DFT results

We ran rSCAN on neutral interstitial boron (B<sub>i</sub>) in BaB<sub>2</sub>S<sub>4</sub> (Cc) (simulation box of 28 atoms) and found that its total spin magnetic moment of the cell is 1 Bohr magnetons and its largest local magnetic moment (spin contribution) is 0.121 Bohr magnetons.
When lead incorporated on the potassium sublattice (PbK) in KI (potassium iodide) (Fm-3m) (on 1 of 16 sublattice sites) is calculated with PBE+D3(BJ), the total spin magnetic moment of the cell is 1 Bohr magnetons and the largest local magnetic moment (spin contribution) is 0.916 Bohr magnetons.
When a neutral C interstitial in Lu2MnS4 (Fd-3m) (28-atom cell) is calculated with DFT (PBE), the total spin magnetic moment of the cell is 18 Bohr magnetons and the largest local magnetic moment (spin contribution) is 4.667 Bohr magnetons.
When indium incorporated on the tin sublattice (InSn) (site 2 of 2) in ZrSn<sub>2</sub>SSe<sub>5</sub> (P3m1) (on 1 of 8 sublattice sites) is calculated with PBE+D3(BJ) (remark: doubtful), the total spin magnetic moment of the cell is 0.209 Bohr magnetons and the largest local magnetic moment (spin contribution) is 0.022 Bohr magnetons.